Simulation summary

At the LDA level, BaSr₂Nb₃O₉ in P-3m1 (remark: doubtful: it includes the strain energy of another functional's geometry) shows an excess enthalpy over a mechanical mixture of Pm-3m SrNbO₃ and Pm-3m BaNbO₃ of 1.756 meV per atom.